transition-state theory on rev-vdW-DF2//r²SCAN+rVV10 predicts that the reaction O-H* + RuCpEt(CO)2 → O-RuEt(CO)2* + CpH (RuCpEt(CO)2 = dicarbonyl(cyclopentadienyl)(ethyl)ruthenium) on β-Si3N4(0001) with 6.0 OH and 6.0 NH per nm² (1.50 nm² cell, gas at 10 Pa) (remark: this method missed its lab check on sticking probabilities; the slab has a lower form; with estimated vibrations) has a lg(k/s⁻¹) for the reaction starting from the adsorbed state, 250 °C of -2.2. RPBE on rescaled rev-vdW-DF2 geometries gives a single B_Si defect in the first atomic layer of Co/Si-terminated CoSi(100) (remark: the same calculation in rev-vdW-DF2 missed its lab check on pure metals; the clean slab may be magnetic) a substitution energy E_sub with BH₃ gas minus 3/2 H₂ as the B reservoir and solid Si as the Si reservoir of 0.48 eV. ωB97X-D3(BJ) predicts that the gas-phase InCl₃ + Zn(C₂H₅)₂ ligand-exchange product complex before dissociation into In(C₂H₅)Cl₂ and Zn(C₂H₅)Cl (multiplicity: singlet) has a d(Zn–Cl) for the bond formed by the reaction of 2.31 angstrom and a Mayer bond order of the Zn–Cl bond formed in the reaction of 0.59. r2SCAN predicts that a Ga atom (bonded to 4 O; 3.84 Å from the defect) at interstitial H (charge -1; as H on metal; nearest metals In at 1.8 Å, In at 2.2 Å, Ga at 2.6 Å, In at 2.8 Å and In at 3.4 Å) in a-In–Ga–Zn–O with cation ratio In:Ga:Zn = 3:1:1 (remark: not checked against measurements; a learned potential made the glass; usually not the lowest form at this charge; includes a lasting rearrangement of the glass; without the cell's charged background, about 0.2 eV higher per unit of positive charge; with the core hole its sign may differ) has a ΔEB(Ga 1s, initial state) with respect to the pristine-film Ga average of 0.36 eV and an initial-state Ga 1s core-level binding energy shift relative to the same atom in the defect-free structure of 0.03 eV. r2SCAN gives wurtzite ZnO with Se on 2.08% of the anion sites (stress-free, Zn48O47Se cell, single domain) (remark: not checked against measurements) an elastic constant C11 of 205 GPa, an elastic constant C12 of 125 GPa, an elastic constant C13 of 110 GPa, an elastic constant C33 of 217 GPa and an elastic constant C44 of 38 GPa. rev-vdW-DF2 gives adsorbed CH₂C(O)CHCHCHCHCH on Mo(110) a total net Bader charge summed over the adsorbate atoms of -2.20 e, a ΔΦ upon adsorption (1 adsorbate per 1.12 nm²) of -0.68 eV and an ω_max of the adsorbate (harmonic) of 3055 cm^-1. binary-encounter-Bethe (BEB) theory on Hartree-Fock orbitals with an ωB97M-V threshold predicts that gaseous Hf(CF3)(OMe)3 (name: trimethoxo(trifluoromethyl)hafnium) (remark: not checked against measurements; Hartree-Fock's electronic state may differ from DFT's) has a total ionization cross section at an incident electron energy of 12 eV of 0.148 Å², a total ionization cross section at an incident electron energy of 15 eV of 1.25 Å², a total ionization cross section at an incident electron energy of 20 eV of 4.27 Å², a total ionization cross section at an incident electron energy of 30 eV of 10.6 Å², a total ionization cross section at an incident electron energy of 50 eV of 17.0 Å² and a total ionization cross section at an incident electron energy of 70 eV of 19.3 Å². r²SCAN+rVV10 predicts that Si(100)-(2×1):H (one H on each dimer atom) after adsorbing 2.5 HF per nm² (cell area 1.18 nm²) (remark: a rebuilt layer, which a real surface needn't reach; from a provisional projection) has an ICOHP(F-Si), mean for added F bonded to 1 Si of -8.65 eV and an average covalent bond order ICOBI between F and Si for newly added F bonded to 1 Si of 0.67. r2SCAN predicts that an unsupported (111) film with a thickness of 3.02 nm, made of wolfram (Im3̄m) ([12̄1] transport, 33 ML slab, 300 K) (remark: not checked against measurements) has a Sharvin conductance per unit width with EF shifted by -0.2 eV of 16.9 G₀/nm, a Sharvin conductance per unit width with EF shifted by -0.1 eV of 17.5 G₀/nm, a Sharvin conductance per unit width with EF shifted by +0.1 eV of 16.2 G₀/nm and a Sharvin conductance per unit width with EF shifted by +0.2 eV of 17.0 G₀/nm. ωB97X-D3(BJ) gives gaseous Zr(OiPr)3⁺ (singlet, cation of: triisopropoxozirconium) a zirconium–oxygen distance (centre to ligand) of 1.870 angstrom and an O–Zr–O interatomic angle of 112 °. PBE0-D3(BJ)//ωB97X-D3(BJ) gives dissociative ionization of gas-phase CF₃CH₂I by electron impact to give CH₂ICF₂⁺ + F + 2e⁻ (parent molecule: 1,1,1-trifluoro-2-iodoethane) a thermochemical threshold Eth(0 K) of 12.77 eV. LAK on r²SCAN geometries predicts that an O atom (bonded to 2 In and 1 Zn; 3.98 Å from the defect) at an O vacancy holding one H (charge +1; as H on metal; the missing O was bonded to 2 Ga and 1 Zn; nearest metals Ga at 1.7 Å, Ga at 1.8 Å, Zn at 3.4 Å, Ga at 3.9 Å and In at 3.9 Å) in InGaZnO₄ (amorphous, low density, 5.24 g/cm³) (remark: such values missed their lab check; a learned potential made the glass) has a ¹⁷O C_Q of 4.83 MHz. transition-state theory on optB88-vdW//r²SCAN+rVV10 gives the reaction O-H* + Hf(OiPr)4 → O-Hf(OiPr)3* + iPrOH (Hf(OiPr)4 = tetraisopropoxohafnium) on a-SiO₂ (4.1 OH/nm²) (1.45 nm² slab cell, gas phase at 10 Pa) (remark: r2SCAN+rVV10 missed its lab check on sticking probabilities; a lower path may exist; one patch of a glass that a learned potential made; the slab has a lower form) an Arrhenius Ea of the reaction from the adsorbed state at 250 °C of 0.28 eV, a lg(k/s⁻¹) for the reaction starting from the adsorbed state, 250 °C of 9.5, a log10 of the backward rate constant (s⁻¹) at 250 °C of 5.4 and a log10 of the reaction probability at 250 °C of 0.0. CCSD(T)//ωB97X-D3(BJ) gives gaseous AlMe2(PH3) (name: dimethyl(phosphine)aluminium) (remark: not checked against measurements) a vertical ionization energy of 6.00 eV, an adiabatic ionization potential of 5.24 eV, a vertical electron affinity (VEA) of 0.33 eV, an AEA of 0.68 eV and an anion vertical detachment energy of 0.94 eV. HSE06 predicts that a Si vacancy defect near the (110) Si/SiO₂ interface (4.7 Å into the Si from interface 1, Si coordination 4) (remark: one site in one model) has a net spin moment of the cell at charge +1 of 1 μ_B, a shortest Si···Si separation across the vacancy, charge state +1 of 2.95 angstrom and a maximum on-site spin moment from Hirshfeld partitioning, on Si, charge state +1 of 0.44 μ_B. HSE06 ΔSCF on r²SCAN geometries gives arsenic incorporated on the nitrogen sublattice (As_N) in aluminium nitride (charge 0, atom: Al with 3 N at 1.87 to 1.88 Å and 1 As at 2.23 Å, 2.2 Å from the defect) (remark: such values missed their lab check, which had only other elements) an Al 2p BE shift vs. pristine crystal of -0.48 eV. harmonic transition-state theory on RPBE//rev-vdW-DF2 predicts that the reaction Ti(CH3CH(CH3)O)2(NH3)* → Ti(CH3CH(CH3)O)(NH3)* + CH3CH(CH3)O* on N/Ti-terminated TiN(100) has a log10 k_fwd (s⁻¹) at 200 °C of -1.4, a log10 k_fwd (s⁻¹) at 300 °C of 0.9, a log10 k_fwd (s⁻¹) at 400 °C of 2.6 and a log10(k_rev/s⁻¹) at 300 °C, per site at unit coverages of 11.2. harmonic transition-state theory on RPBE//rev-vdW-DF2 gives the step in which adsorbed CHCHCCHCHO and adsorbed O react to give adsorbed CHCHCCHCO and adsorbed OH on Cu(111) a 200 °C forward rate constant per site at unit coverages, log10(k/s⁻¹) of 2.3, a 300 °C forward rate constant per site at unit coverages, log10(k/s⁻¹) of 4.2, a 400 °C forward rate constant per site at unit coverages, log10(k/s⁻¹) of 5.6 and a log10(k_rev/s⁻¹) at 300 °C, per site at unit coverages of 2.7. B2GP-PLYP-D3(BJ)//ωB97X-D3(BJ) predicts that the gas-phase dissociative ionization e⁻ + TiI2 → TiI⁺ + I + 2 e⁻ (remark: not checked against measurements; includes a large, rough spin-orbit shift) has a thermochemical threshold Eth(0 K) of 10.46 eV. r2SCAN gives an O atom (bonded to 1 In and 2 Ga at 1.85 to 2.09 Å) (the lower in coupling of 2 such) in non-crystalline In-Ga oxide of metal composition In:Ga = 1:1 (sample 4, generated by quenching, no defect introduced) (remark: such values missed their lab check; a learned potential made the glass) a ¹⁷O C_Q of 4.89 MHz and an EFG asymmetry parameter η of 0.49. r²SCAN-D4//ωB97X-D3(BJ) predicts that the reaction MoClI(g) → MoI(g) + Cl(g) (remark: not checked against measurements) has a bond cleavage energy at 0 K of 3.90 eV. rev-vdW-DF2 gives SiClOC(CH₃)(CHC(CH₃)(O))* on mixed Ni/Si-terminated NiSi(111) a total net Bader charge summed over the adsorbate atoms of -2.48 e, a ΔΦ upon adsorption (1 adsorbate per 1.16 nm²) of -0.03 eV and an ω_max of the adsorbate (harmonic) of 3059 cm^-1. rev-vdW-DF2 gives an ordered monolayer of the carboxylic acid C5H10O2 (R-COOH → RCOO* + H*, R = butyl, H* on a surface anion) on bare monoclinic HfO₂(1̄11) substrate (molecular coverage 2.29 nm⁻², 1 per periodic cell) (remark: this kind of calculation missed its lab check; such tilts were far too large) a tail-group tilt (from surface normal) of 96 °. detailed balance with unit sticking on r²SCAN+rVV10//rev-vdW-DF2 predicts that HCN* on Si-terminated PtSi(011) (setting with b < a < c) (remark: the same calculation in rev-vdW-DF2 missed its lab check on binding energies) has a common logarithm of the desorption rate coefficient k_des in s⁻¹ at 200 °C of 2.5, a common logarithm of the desorption rate coefficient k_des in s⁻¹ at 300 °C of 5.0 and a common logarithm of the desorption rate coefficient k_des in s⁻¹ at 400 °C of 6.7. r²SCAN+rVV10 gives tetragonal (P42/nmc) HfO2 with Yb on 6.25% of the cation sites and compensating vacancies on 1.56% of the O sites (stress-free, one quasi-random Hf30Yb2O63 cell) an Yb effective coordination number of 7.6, an average bond length of Yb of 2.290 angstrom, a Hf effective coordination number of 6.7, an average bond length of Hf of 2.142 angstrom, an O effective coordination number of 3.4 and an average bond length of O of 2.149 angstrom. PBE0-D3(BJ) gives gaseous MgCp(SiH3) a permanent electric dipole moment of 1.95 D, a HOMO eigenvalue of -6.88 eV, a computed ε_LUMO − ε_HOMO of 6.34 eV, a zero point energy of 282.7 kJ mol⁻¹, a standard molar entropy S°_m(298 K) of 359 J/(mol K) and a harmonic IR peak position of the most intense band of 804 cm^-1. ωB97M-V/SMD//B3LYP-D4 predicts that the first intermediate in the aqueous cleavage of the Ga-O bond of Ga(OH)2(H2O)-OSn(OH)3 (a cluster model of an oxide of In, Ga, Zn or Sn, such as IGZO or ITO) by oxalic acid (3 further explicit waters, etchant at 1 mol/L, a path on which the metal first binds the new group; at this point: with the bond whole and a new group other than water on the metal) has a Ga-O Wiberg bond order (bond to the leaving group) of 0.49, a net atomic charge of the gallium centre from intrinsic atomic orbitals of 1.37 e and a leaving-oxygen IAO charge of -0.82 e. HSE06 gives interstitial hydrogen near the interface between amorphous Al₂O₃ and the underlying amorphous SiO₂ (depth of 1.5 Å in amorphous SiO₂ from interface 2, 1 O neighbor(s) in charge state +1, 1 Al neighbor(s) in charge state -1, EF = E_VBM of a-Al₂O₃, referenced to molecular H₂) (remark: one site in one model; not checked against measurements) an E_f (q = +1) of -3.34 eV and an E_f (q = 0) of 2.38 eV. scalar-relativistic PBE0 predicts that a free pair of neutral lithium and cobalt atoms (ΔE = E_pair − ΣE_atom, lowest electronic state identified) (remark: not checked against measurements) has an interatomic potential at 1.3 Å of 3.419 eV, an interatomic potential at 1.4 Å of 2.182 eV, an interatomic potential at 1.5 Å of 1.247 eV, an interatomic potential at 1.6 Å of 0.524 eV, an interatomic potential at 1.8 Å of -0.449 eV and an interatomic potential at 2 Å of -0.964 eV. LAK gives YB4 (P4/mbm) (r2SCAN structure) a ⟨vF⟩ of 7.14 ×10⁵ m/s. PBEsol gives the nitrogen-vacancy (NV) center (V_C–N_C) in cubic diamond (carbon) (in the most stable geometry along its diffusion pathway) (remark: the same calculation in r2SCAN missed its lab check) a lowest eigenvalue of the elastic dipole tensor in charge state 0 (positive for lattice expansion) of -11.5 eV, a P2 (q = 0), elastic dipole tensor eigenvalue with P1 ≤ P2 ≤ P3 (positive for expansion) of -0.9 eV and a maximum eigenvalue of the elastic dipole tensor Pij for q = 0 (positive = expansive) of 9.3 eV. rev-vdW-DF2 predicts that the reaction Al(CH3CH(CH2)CH3)I* → AlI* + CH3CH(CH2)CH3* on Al-terminated θ-CuAl2(001) (remark: this method missed its lab check) has an ETS − EIS, with the adsorbed reactant as initial state of 0.63 eV.